Simulation summary

Compound, Space group, Case, Theory, Remark, Energy relative to the P3m1 ordering with 33% unlike pairs [meV/atom]
Al1 Ga2 N3, P63mc, -, GGA-PBEsol, -, 0.031
C1 Nb1 Ta1, P3m1, "P3m1 site ordering, fraction of unlike pairs = 50%", MS2, doubtful: it includes the strain energy of another functional's geometry, -1.737
GaAlN2, P3m1, P3m1 order with 50% unlike pairs, GGA-PBE, -, 0.757
Mg1 O3 Zn2, P3m1, "P3m1 site ordering, fraction of unlike pairs = 17%", GGA-PBEsol, doubtful: it includes the strain energy of another functional's geometry, 2.488
ordered GaP0.5As0.5, P3m1, "P3m1 site ordering, fraction of unlike pairs = 17%", r2SCAN+D3(BJ), -, -0.111
Cd3 Se2 Te1, P63mc, -, r²SCAN, -, 0.007
ordered Sn0.25Si0.25Ge0.5, P3m1, "P3m1 site ordering, fraction of unlike pairs = 17%", LAK, doubtful: it includes the strain energy of another functional's geometry, -1.378
MgZnO2, P3m1, P3m1 order with 17% unlike pairs, r2SCAN+D3(BJ), doubtful: it includes the strain energy of another functional's geometry, 1.780
Cd3SeTe2, P3m1, P3m1 order with 17% unlike pairs, r²SCAN, doubtful: it includes the strain energy of another functional's geometry, -1.254
ordered CdS0.5Se0.5, P3m1, "P3m1 site ordering, fraction of unlike pairs = 50%", r²SCAN, doubtful: it includes the strain energy of another functional's geometry, 0.311
Al1 Ga1 In1 P3, Cm, -, PW91, doubtful: it includes the strain energy of another functional's geometry, -6.935
Lu1 O3 Y1, P3m1, "P3m1 site ordering, fraction of unlike pairs = 17%", HSEsol, doubtful: it includes the strain energy of another functional's geometry, 0.244
CdZn2Se3, P3m1, P3m1 order with 17% unlike pairs, r²SCAN, -, -0.241
In2GaAs3, P63mc, -, PET-OMat-S (machine-learned potential), -, 0.171
Bi1 Na1 Se1 Te1, P3m1, "P3m1 site ordering, fraction of unlike pairs = 17%", GGA-PBE, -, 1.836
ordered Cd0.5Hg0.5S, P3m1, "P3m1 site ordering, fraction of unlike pairs = 50%", HSE, doubtful: it includes the strain energy of another functional's geometry, 0.345